Computed values

Compound  Space group  Case  Functional  Remark  Result  measured
ordered Sn0.5Ge0.5N(010) surface  Ima2, no. 46  3.8 Å thick film  DFT (PBE)  doubtful: it includes the strain energy of another functional's geometry  specific surface energy 0.98 J/m²  -
InP (indium monophosphide)  -  (110) slab, thickness ≈ 8 Å  DFT (PBE)  -  computed lowest direct bandgap 1.212 eV  -
Mg2CdO3  I4/mmm, no. 139  neutral cadmium vacancy (VCd), 30-atom supercell  rSCAN  -  computed largest eigenvalue gap in the neighborhood of the Fermi level 2.333 eV; computed electronic gap between occupied and empty levels 0.000 eV  -
wurtzite gallium monophosphide  P6_3mc, no. 186  -  PET-OMat-S (machine-learned potential)  -  enthalpy of formation -0.42 eV atom⁻¹  GaP (sphalerite, F-43m): formation enthalpy = -24.9 kcal/mol (298 K, from cell with black phosphorus, emf)
InCu3O2  R-3m, no. 166  zinc dopant on a copper site (ZnCu), on 1 of 12 sublattice sites  DFT (r2SCAN)  doubtful: it includes the strain energy of another functional's geometry  energy of substitution 0.13 eV  -
ordered Sn0.5Ge0.5  R-3m, no. 166  -  DFT (PBE)  -  lattice parameter along the a axis 4.401 Å; lattice constant c 21.55 Å; crystallographic density Dx 5.276 g cm⁻³; mean nearest-neighbour distance 2.598 Å; smallest separation between two non-hydrogen atoms 2.500 Å  -
KHg2(110) surface  Imma, no. 74  9.0 Å thick film  DFT (PBE)  doubtful  density of electronic states g(E) within roughly 0.2 eV on either side of the Fermi level 0.413 states/eV per atom  -
HfZrTi2O8  P2, no. 3  -  DFT (r2SCAN)  -  computed largest eigenvalue gap in the neighborhood of the Fermi level 3.148 eV; computed electronic gap between occupied and empty levels 3.148 eV  -